crystal; symmetry; functional; remark; result
SnBiAsTe(1 0 0); F-43m; r2SCAN+rVV10; -; ionization energy 4.26 eV
Mo2N3(0001); P-3m1; r2SCAN+rVV10; -; electron work function 7.06 eV
CdBrCl; Pnma; r2SCAN+rVV10; -; formation energy -1.23 eV per atom
orthorhombic perovskite calcium zirconium oxide; -; r2SCAN+rVV10; -; calculated minimum direct energy gap 4.59 eV
Be2(BO3)(OH); P21; r2SCAN+rVV10; -; magnetic moment 0.00 Bohr magnetons per atom
L12 Pt3Pb; Pm-3m; DFT-PBE; -; calculated bandgap 0.00 eV
CuBe2O2F; R-3m; DD-r2SCANH with spin-orbit coupling; -; bandgap difference (lowest direct − fundamental, DD-r2SCANH) 0.00 eV
LuTeCl(1 0 0); C2/m; vdW-DF-cx; -; surface formation energy 0.13 J m-2
GdFeBr; P-3m1; r2SCAN+rVV10; the magnetic order is undecided; magnetic moment 1.97 Bohr magnetons per atom
Ba2RhPt2; Cmce; DFT (r2SCAN); the magnetic order is undecided; magnetic moment 0.08 Bohr magnetons per atom
SrSmThAl6H; P3m1; DFT (r2SCAN); -; "density 4.75 g/cm3; N(E_F) 0.287 per eV per atom"
SrRhGa(1 1 0); P213; r2SCAN+rVV10; perhaps lowered by a distortion; surface formation energy 0.99 J m-2